| crystal | space group | case | functional | remark | result | measured |
|---|---|---|---|---|---|---|
| AuYGe | Cmc2$_{1}$, No. 36 | - | DFT (PBEsol) | - | K$_{0}$ 104 GPa | - |
| Fe$_{3}$Mn | P6$_{3}$/mmc, No. 194 | (0001)-oriented surface, 7.8 Å film | TM | doubtful: it includes the strain energy of another functional's geometry | γ$_{surf}$ 2.40 J/m2 | - |
| Co$_{4}$Ir$_{3}$ | R-3m, No. 166 | (11-20)-oriented surface, 3.9 Å film | DFT (PBEsol) | - | magnetic moment 1.01 Bohr magnetons per atom | - |
| Fe5Pt2PdNi2 | Pmmm | - | DFT (PBEsol) | - | magnetic moment 1.64 Bohr magnetons per atom | - |
| AuFeSc$_{2}$ | P4/mmm, No. 123 | neutral Sc on the Fe site, 32-atom cell, from the pure elements | DFT (PBEsol) | - | ΔE$_{f}$ 1.29 eV | - |
| GaCo$_{3}$Sc$_{2}$ | P6$_{3}$/mmc, No. 194 | - | DFT (PBEsol) | - | average DOS within approximately ±0.4 eV of the Fermi level 1.237 states/eV per atom; Hill shear modulus 64.40 GPa; E$_{Hill}$ 169.9 GPa; C$_{11}$ 268.0 GPa; C$_{12}$ 96.82 GPa; C$_{13}$ 103.1 GPa | - |
| Al$_{4}$Au$_{3}$MgSr$_{2}$ | C222, No. 21 | Al-site Si (site 1 of 3), 1 in 12 | PET-OMAD-S (machine-learned potential) | - | substitution energy 0.30 eV | - |
| Ag$_{3}$PSe$_{4}$ | Pmn2$_{1}$, No. 31 | Se-site S (site 1 of 3), 1 in 16 | r2SCAN+rVV10 | - | theoretical widest gap in the density of states around E$_{F}$ 0.822 eV; theoretical energy gap between occupied and unoccupied states 0.822 eV | - |
| RbAsO$_{2}$ | Pbcm, No. 57 | neutral As vacancy, 32-atom cell | DFT (PBEsol) | - | total spin moment m$_{s}$ of the cell 1 Bohr magnetons; maximum local spin moment 0.427 Bohr magnetons | - |
| Nb$_{10}$Si$_{6}$C | P-31m, No. 162 | neutral Nb vacancy (site 2 of 3), 34-atom cell, from the pure elements | PET-OMAD-S (machine-learned potential) | - | ΔE$_{f}$ 1.79 eV | - |
| Nb$_{2}$TiAs | I-4, No. 82 | (100)-oriented surface, 10.2 Å film | HSE06 hybrid DFT | - | average DOS within approximately ±0.2 eV of the Fermi level 0.564 states/eV per atom | - |
| Bi$_{2}$Zr$_{6}$Mg | P-62m, No. 189 | (10-10)-oriented surface, 20.2 Å film | HSE06 hybrid DFT | - | E$_{vac}$ − E$_{F}$ 3.38 eV | - |
| Ta5Si3 | Fmmm | In substituting for Si (10-fold site), 1 in 12 | r2SCAN meta-GGA | - | average DOS within approximately ±0.4 eV of the Fermi level 0.318 states/eV per atom | - |
| Li4CuCl5 | R3m | neutral Cl vacancy (site 4 of 5), 40-atom cell | SCAN | - | total spin moment m$_{s}$ of the cell 1 Bohr magnetons; maximum local spin moment 0.031 Bohr magnetons | - |
| Zr2Sn | I4/mcm | (101) surface, 6.6 Å film | r2SCAN meta-GGA | - | average DOS within approximately ±0.2 eV of the Fermi level 1.080 states/eV per atom | - |
| Al$_{3}$NiCo$_{4}$ | Cmmm, No. 65 | - | SevenNet-0 (machine-learned potential) | - | θ$_{D}$^el 483.2 K | - |
| Li$_{2}$HOCl | P4mm, No. 99 | neutral H vacancy, 40-atom cell, from the pure elements | PET-OMat-S (machine-learned potential) | doubtful: it includes the strain energy of another functional's geometry | ΔE$_{f}$ 2.67 eV | - |
| TaCoBaO$_{5}$ | C2/c, No. 15 | - | r2SCAN meta-GGA | - | volume 14.4 Å^3/atom | - |
| GaBiO$_{3}$ | Pcca, No. 54 | (001)-oriented surface, 19.8 Å film | PET-OMat-S+D3(BJ) (machine-learned potential) | - | γ$_{surf}$ 1.44 J/m2 | - |
| Ta$_{2}$Hf$_{5}$C$_{7}$ | C2/m, No. 12 | - | r2SCAN meta-GGA | - | average DOS within approximately ±0.4 eV of the Fermi level 0.206 states/eV per atom | - |
| ZnCoSr$_{2}$O$_{2}$Se$_{2}$ | Cm, No. 8 | O-site F (next to 1 Zn), 1 in 8 | r2SCAN meta-GGA | - | unit-cell parameter a 6.982 angstrom; length of lattice vector b 4.033 angstrom; lattice constant c 11.57 angstrom; mean shortest interatomic distance from the doping site 2.094 angstrom; ΔV$_{atom}$/V$_{atom}$ 0.055 % | - |
| PtSnNbS$_{6}$ | P3m1, No. 156 | - | rVV10 | - | average DOS within approximately ±0.4 eV of the Fermi level 0.255 states/eV per atom | - |
| YScIn2N4 | P4mm | (110) surface, 4.7 Å film | DFT-LDA | doubtful: it includes the strain energy of another functional's geometry | γ$_{surf}$ 1.11 J/m2 | - |
| AlSb | - | - | DFT (PBEsol) | doubtful | average ε$_{∞}$ 11.93; mean long-wavelength refractive index 3.454 | electronic permittivity 10.24 (300 K), refractive index 3.4 (zincblende, 300 K) |